| Compound | Space group | System | Theory | Result |
|---|---|---|---|---|
| rhombohedral GaMo$_4$S$_8$ | - | neutral vacancy on the Mo sublattice, 9b lattice site, (x, y, z) = (0.2, 0.8, 0.2), Mo-rich chemical potential limit | r2SCAN | unrelaxed formation energy E$_f$ 3.52 eV; change in net magnetisation 0.0 μB |
| erbium rhodium silicide Er$_2$RhSi$_3$ | P6$_3$/mmc | neutral vacancy on the Si sublattice, in the silicon-rich limit | r2SCAN | unrelaxed formation energy E$_f$ 2.72 eV; change in total magnetic moment excluding 4f moments 0.0 μB |
| BaAg$_2$GeS$_4$ | I$\bar{4}$2m | neutral vacancy on the Ba sublattice, in the barium-rich limit | r2SCAN | unrelaxed formation energy E$_f$ 6.16 eV; change in net magnetisation 0.0 μB |
| titanium cobalt phosphide TiCoP | Pnma | neutral vacancy on the P sublattice, in the phosphorus-rich limit | r2SCAN | unrelaxed formation energy E$_f$ 5.41 eV; change in net magnetisation 0.0 μB |
| BaHo2PdO5 | P4/mbm | neutral Ba vacancy, Ba-rich | r2SCAN | unrelaxed formation energy E$_f$ 8.57 eV |
| barium titanium vanadium oxide BaTiV$_2$O$_8$ | P$\bar{3}$m1 | neutral vacancy on the vanadium sublattice, in the vanadium-rich limit | r2SCAN | unrelaxed formation energy E$_f$ 16.92 eV; change in net magnetisation 1 μB |
| intermetallic CaRhSn$_2$ | Cmcm | neutral vacancy on the Rh sublattice, in the rhodium-rich limit | r2SCAN | unrelaxed formation energy E$_f$ 1.89 eV; change in net magnetisation 0.0 μB |
| cobalt nickel silicide CoNiSi$_4$ | P4/mmm | neutral vacancy on the Si sublattice, in the silicon-rich limit | r2SCAN | unrelaxed formation energy E$_f$ 2.32 eV; change in net magnetisation 0.0 μB |
| lithium manganese scandium sulfide LiMnSc$_4$S$_8$ | Cm | neutral vacancy on the Li sublattice, in the lithium-rich limit | r2SCAN | unrelaxed formation energy E$_f$ 3.37 eV; change in net magnetisation -1 μB |
| intermetallic Zr$_3$Pd$_4$ | R$\bar{3}$ | neutral vacancy on the Pd sublattice, under Pd-rich growth conditions, 3a site at x = 0, y = 0, z = 0 | r2SCAN | unrelaxed formation energy E$_f$ 1.64 eV; change in net magnetisation 0.0 μB |
| Mg$_3$BN$_3$ | P4/mmm | neutral vacancy on the N sublattice, Wyckoff position 1c at (0.5, 0.5, 0), N-rich limit | r2SCAN | unrelaxed formation energy E$_f$ 3.40 eV |
| SnSO4 | Pnma | neutral O vacancy, site 4c at 0.42 0.25 0.9, O-rich | r2SCAN+rVV10 | unrelaxed formation energy E$_f$ 3.08 eV; change in net magnetisation 0.0 μB |